compound, symmetry, system, theory, remark, result
WNi4, I4/m, after r2SCAN structural relaxation, r2SCAN meta-GGA, -, ballistic conductance per unit area across the (001) plane 0.754 ×10¹⁵ S/m²; ballistic conductance per unit area across the (100) plane 0.543 ×10¹⁵ S/m²; ballistic conductance per unit area across the (110) plane 0.546 ×10¹⁵ S/m²; ballistic conductance per unit area across the (101) plane 0.700 ×10¹⁵ S/m²; ballistic conductance per unit area across the (111) plane 0.676 ×10¹⁵ S/m²
"free-standing ZrO2 slab (parent phase: monoclinic P21/c, orientation: (111), cation layers: 5)", -, 2 O replaced by NH on each surface per 49 Å² cell, one-shot HSE06 on r2SCAN+rVV10 orbitals and geometries, not checked against measurements; sensitive to the arrangement of H, "ionization potential change ΔI compared with the bare slab (bulk valence band top to vacuum level, both faces averaged) -0.91 eV"